transition-state theory on CCSD(T)//PBE0-D3(BJ) predicts that the gas-phase reaction TaF4(NHtBu) → TaF4(NH2) + Me2C=CH2 (remark: not checked against measurements) has a log10 of the first-order rate coefficient at the high-pressure limit, in s⁻¹, at 200 °C of -12.2, a log10 of the first-order rate coefficient at the high-pressure limit, in s⁻¹, at 300 °C of -7.5 and a log10 of the first-order rate coefficient at the high-pressure limit, in s⁻¹, at 400 °C of -4.2.
RPBE gives the Ni adatom on Ni/Si-terminated L12 Ni3Si(100) (top atoms shifted to the lowest form found in the cut's own cell) (remark: the same calculation in r2SCAN missed its lab check on pure metals' adatoms; uses lower magnetic states in which it wasn't relaxed) a migration energy of 0.16 eV and a ΔEf + ΔEm for diffusive transport, stoichiometric crystal at 300 °C of 0.71 eV.
r²SCAN gives an O atom (bonded to 1 In and 2 Zn; 2.68 Å from the defect) at interstitial H (charge +1; as a hydroxyl; nearest metals Zn at 2.4 Å, Zn at 2.4 Å, Zn at 2.4 Å, Ga at 2.4 Å and In at 2.7 Å) in low-density a-InGaZnO4 (ρ = 5.53 g/cm³) (remark: not checked against measurements; a learned potential made the glass; without the cell's charged background, about 0.2 eV higher per unit of positive charge; with the core hole its sign may differ) an O 1s binding energy shift without final-state effects, relative to the O average in the defect-free film of -0.44 eV and an initial-state chemical shift of the O 1s XPS binding energy from the same atom's defect-free value of 0.27 eV.
HSE06 (partly with r²SCAN force constants) + T-matrix and Boltzmann transport gives a C atom occupying an Al lattice site in AlN (BTE-RTA, T = 300 K, off-centre C with q = -1, n_def = 1 × 10^20 cm^-3, phonon–electron scattering omitted) (remark: the same calculation in r2SCAN missed its lab check on dopants that give free carriers; the defect's scattering is probably a little low) a cut-off frequency below which phonon modes account for 50% of the lattice heat conduction of 3.3 THz and a phonon mean-free-path threshold below which 50% of heat conduction occurs of 560 nm.
r²SCAN gives a Ge atom occupying a Hf lattice site in hafnon (HfO4Si) (most stable configuration of each charge state) (remark: not checked against measurements) a lowest principal value of the force dipole tensor at defect charge q = 0 (positive when it dilates the crystal) of -17.0 eV, a second-largest principal component of the elastic dipole tensor for charge state 0 (positive if the defect expands the lattice) of -13.7 eV and a largest principal value of the elastic dipole tensor in charge state 0 (positive for lattice expansion) of -0.6 eV.
LAK on r²SCAN geometries predicts that an O atom (bonded to 2 Ga and 1 Zn; 3.01 Å from the defect) at an O vacancy holding one H (charge -1; as H on metal; the missing O was bonded to 3 Ga; nearest metals Ga at 1.4 Å, Ga at 1.6 Å, Ga at 2.2 Å, Ga at 3.4 Å and Zn at 3.4 Å) in amorphous Ga-Zn-O with Ga:Zn = 2:1 (remark: such values missed their lab check; a learned potential made the glass; metals trap two of the electrons, and in HSE06 such forms are almost never as stable as charge +1) has a ¹⁷O NMR quadrupolar coupling parameter C_Q of 5.42 MHz.
rev-vdW-DF2 with spin-orbit coupling predicts that a 5-layer stack of BN in Ab Ca Bc Ca Ac stacking (registry given bottom first, anions in caps) (remark: not checked against measurements) has a vacuum-aligned VBM at K (upper-side vacuum) of -5.950 eV, a VBM weight on layer 1 from the bottom of 0.00 %, a VBM weight on layer 2 from the bottom of 0.00 %, a VBM weight on layer 3 from the bottom of 100 %, a VBM weight on layer 4 from the bottom of 0.00 % and a VBM weight on layer 5 from the bottom of 0.00 %.
r²SCAN gives the fluorine-on-oxygen substitutional defect in amorphous indium-gallium-zinc oxide (In:Ga:Zn molar ratio of 2:3:1) (O site with initial bond lengths O–Ga = 1.88 and 2.02 Å, O–Zn = 2.12 Å, O–In = 2.22 Å) (remark: a learned potential made the glass; not checked against measurements; one site in one model; in a larger cell the conduction band may take its electrons) a (-/+) transition level below the conduction band of -1.03 eV.
transition-state theory on rev-vdW-DF2//r²SCAN+rVV10 (no better than guessing on published processes) predicts that the initial uptake of pentakis(dimethylamido)tantalum with no inhibitor on OH-terminated Cu2O(100) (5.6 bridging groups per nm², a model for native Cu oxide) relative to OH-terminated amorphous SiO2 (4.1 groups per nm²) (precursor pressure at the surface 10 Pa) (remark: this method missed its lab check on sticking probabilities; first steps on ideal surfaces, not a film's selectivity; one patch of a glass that a learned potential made; the slab has a lower form; this approach missed its lab check on selectivity) has a log₁₀ of the uptake selectivity ratio, oxidized Cu over SiO2, at 150 °C of -1.9, a log₁₀ of the uptake selectivity ratio, oxidized Cu over SiO2, at 250 °C of -3.0 and a log₁₀ of the uptake selectivity ratio, oxidized Cu over SiO2, at 350 °C of -3.8.
r²SCAN gives an O atom (bonded to 3 In; 3.15 Å from the defect) at interstitial H (charge +1; as a hydroxyl; nearest metals Zn at 2.2 Å, Ga at 2.4 Å, In at 2.5 Å, In at 2.8 Å and In at 2.9 Å) in amorphous In-Ga-Zn oxide (In:Ga:Zn = 5:1:3) (remark: not checked against measurements; a learned potential made the glass; without the cell's charged background, about 0.2 eV higher per unit of positive charge; with the core hole its sign may differ) an O 1s binding energy shift without final-state effects, relative to the O average in the defect-free film of -0.38 eV and an initial-state chemical shift of the O 1s XPS binding energy from the same atom's defect-free value of -0.01 eV.
B3LYP-D4/C-PCM gives the third transition state in the aqueous cleavage of the Ge-O bond of Ge(OH)2F-OGe(OH)3 (a cluster model of GeO2) by H2O2 (keeping its O-O bond) (3 further explicit waters, etchant at 1 mol/L, associative path; at this point: Ge-O breaks) a Ge–O distance to the leaving group of 2.411 angstrom and an unsigned wavenumber of the imaginary mode of 72 cm^-1.
HISS gives V_O near the a-Al2O3/a-InGaZn4O7 interface (with the Fermi level at the a-InGaZn4O7 VBM and O2 molecules as reference state, 3.0 Å into a-Al2O3 from interface 2, 3 aluminum neighbors) (remark: one site in one model; not checked against measurements) a defect formation energy in charge state +1 of 3.77 eV and a defect formation energy in charge state 0 of 6.98 eV.
r²SCAN+rVV10 predicts that a C atom (bonded to 2 H, N and C) of gaseous (ethyldimethylamine)trihydridoaluminium (AlH3(NEtMe2)) (in the isolated-molecule limit) has a minimum C–H bond length of 1.09 angstrom, a longest C–H bond length of 1.10 angstrom, a bonded C–N distance of 1.49 angstrom and a C-C bond distance of 1.51 angstrom.
r²SCAN+rVV10 gives scandium- and fluorine-doped TiO2 anatase (2 Sc in place of titanium and 2 F in place of oxygen in 8 formula units) (energetically most favorable arrangement found, stress-free cell (C2/m)) (remark: not checked against measurements) an effective coordination number (ECN) of titanium of 5.6, a largest deviation of Ti from its ideal lattice site of 0.30 angstrom, a largest deviation of O from its ideal lattice site of 0.19 angstrom and a largest deviation of F from its ideal lattice site of 0.13 angstrom.
B2GP-PLYP-D3(BJ)//ωB97X-D3(BJ) gives gaseous GaHMeCl (name: chlorohydrido(methyl)gallium) a first vertical ionization energy of 10.45 eV.
r²SCAN gives an O atom (neighbours Ga at 1.97 Å (which has 5 O), In at 2.09 Å (6 O), In at 2.10 Å (5 O); 3.15 Å from the defect) at an O vacancy (charge +1; the missing O was bonded to 3 In; nearest metals In at 1.9 Å, In at 2.1 Å, In at 2.3 Å, In at 3.4 Å and In at 3.4 Å) in amorphous In-Ga-O with In:Ga = 2:1 (remark: not checked against measurements; a learned potential made the glass; this form is never the stable one in HSE06) a Fermi contact coupling A_iso of ¹⁷O of -53.8 MHz, a smallest-magnitude principal value of the ¹⁷O hyperfine tensor of -40.7 MHz, an intermediate-magnitude principal value of the ¹⁷O hyperfine tensor of -41.1 MHz and a largest-magnitude principal component of the oxygen-17 hyperfine interaction of -79.5 MHz.
r²SCAN+rVV10 predicts that the etch step (*O)2SiF2 + HF(g) + H2O(g) → (*O)SiF3 + *OH + H2O(g) (HF breaking the Si-O back bond, with H2O as the proton's relay; once the site has reacted with 1 HF) on amorphous SiO2 surface with 4.1 OH nm⁻² (initial bond lengths at one Si site: Si–F 1.57 and 1.57 Å, Si–O 1.61 and 1.61 Å, cell area 1.45 nm²) (remark: one patch of a glass that a learned potential made; one site of one small amorphous model; the surface is metastable, as it has a lower form) has a ΔE_ZPE for the barrier measured from the adsorbed state of -0.04 eV, a zero-point contribution to the energy of the transition state above the separated reactants of 0.15 eV, a zero-point-energy correction to the reactant co-adsorption energy before reaction of 0.19 eV and a ZPE correction to the reaction energy (separated reactants → separated products) of 0.10 eV.
PBEsol + Boltzmann transport with a constant relaxation time gives BaLi2Mg2Si2 in R-3m, rhombohedral (relaxed using the r2SCAN functional) (remark: the same calculation in r2SCAN missed its lab check on Hall coefficients for a constant mean free path; it has a gap, or nearly one, in some functional, so may be no metal) a weak-field ordinary Hall coefficient at 295 K with the magnetic field along the a axis of -31.6 ×10⁻¹⁰ m³/C, a low-field ordinary Hall coefficient RH at 295 K for B ∥ c of 22.7 ×10⁻¹⁰ m³/C and a low-field ordinary Hall constant at 295 K, averaged over field directions (positive if hole-like) of -13.5 ×10⁻¹⁰ m³/C.
CCSD(T)//ωB97X-D3(BJ) predicts that the homogeneous gas reaction MoF5 + SiH2 → Mo(SiH2F)F4 (bond insertion) (remark: the same calculation in ωB97M-V missed its lab check on transition metals' reaction enthalpies) has a ΔH of reaction at 298 K of -286.7 kJ mol⁻¹.
scalar-relativistic Hartree-Fock predicts that the isolated neutral Ga–Ba diatomic system (pair energy minus the sum of the isolated-atom energies, lowest state found) (remark: not checked against measurements) has an E_int at R = 2.2 Å of 3.075 eV, an E_int at R = 2.4 Å of 1.319 eV and an E_int at R = 2.6 Å of 0.351 eV.
r²SCAN+rVV10 gives (tert-butyl)phosphine adsorbed on Si(100)-2×1:Cl, with a single Cl on every dimer atom (1.18 nm² supercell) a change in the surface-normal dipole moment per cell on adsorption, positive if its positive end is on the vacuum side of 0.15 e Å, a zero-point energy correction to the adsorption energy of 0.01 eV and a harmonic adsorption entropy at 250 °C and 1 bar of -148 J/(mol K).
rev-vdW-DF2 on r²SCAN+rVV10 geometries gives Bi adatom on a free-standing h-BN monolayer with a 21.8° 5-7 grain boundary with B-B bonds (remark: the same calculation in r2SCAN+rVV10 missed its lab check) an Eb at the lowest-energy site, relative to the free atom (positive = bound) of 0.32 eV, a transition-state energy for penetration relative to the free atom of 6.84 eV, a most favourable site energy, adatom on the perfect sheet taken as zero of -0.14 eV and an energy at the through-sheet saddle point with respect to an adatom on the defect-free sheet of 7.02 eV.
r²SCAN predicts that Al2O3 in R-3c (corundum-type structure, in biaxial tension in (0001), equal strains in the plane, free along its normal) (remark: not checked against measurements; approximate; only a few wavevectors were tested) has an ideal strength (true stress, limited by elastic instability) of 53.2 GPa and an in-plane equibiaxial strain ΔL/L0 at which the lattice first becomes unstable of 14.8 %.
ωB97X-D3(BJ) gives gaseous CoF2 (name: cobalt difluoride) a Hirshfeld atomic charge of Co of 0.65 e, a Hirshfeld partial charge on each fluorine atom of -0.33 e, an unpaired spin population on cobalt from Hirshfeld analysis of 2.77 and a Hirshfeld spin population per F atom of 0.12.